The reaction Co(CO)3(NO) → Co(CO)2(NO)* + CO (neutral ligand's displacement) on hydroxylated monoclinic HfO₂(1̄11) with 2.3×10¹⁴ cm⁻² terminal and 2.3×10¹⁴ cm⁻² bridging OH groups (1.31 nm² simulation cell) was studied in ωB97M-V//r2SCAN+rVV10 (remark: not checked against measurements; a higher saddle may lie on the way; a more strongly bound state lies off this path; its electronic state is in doubt), where its activation energy from the adsorbed state equals 0.69 eV and its overall barrier height, largest energy difference between any state and a later, higher one, counting desorption equals 0.72 eV.
Within r2SCAN+rVV10, the reaction O-H* + O-NbCl4* → (O)2NbCl3* + HCl (later ligand exchange; following O-H* + NbCl5 → O-NbCl4* + HCl; the grafted Nb is bonded to one O and one OH of the surface) on OH-covered a-SiO₂ with 4.1 OH nm⁻² (1.45 nm² simulation cell) (remark: this method missed its lab check on barriers; a higher saddle may lie on the way; one patch of a glass that a learned potential made) is found to have an Ea of 0.58 eV, an activation energy of the reverse reaction starting from the adsorbed products of 0.13 eV and an overall barrier height, largest energy difference between any state and a later, higher one, counting desorption of 0.89 eV.